{"formula": "amorphous SiO2 with 4.1 OH per nm²", "case": "intact adsorbed acetylacetone (enol), coverage 0.69 per nm²", "xc": "r²SCAN on r²SCAN+rVV10 geometries", "remark": "one small patch, and a learned potential made the glass; the surface is metastable, as it has a lower form", "ΔE_vac relative to the adsorbate-free surface [eV]": -0.13}
{"formula": "amorphous Al2O3 with a surface OH density of 7.2 nm⁻²", "case": "intact adsorbed EtOH, adsorbate coverage of 0.90 per nm²", "xc": "r²SCAN on r²SCAN+rVV10 geometries", "remark": "one small patch, and a learned potential made the glass; the surface is metastable, as it has a lower form", "ΔE_vac relative to the adsorbate-free surface [eV]": -0.73}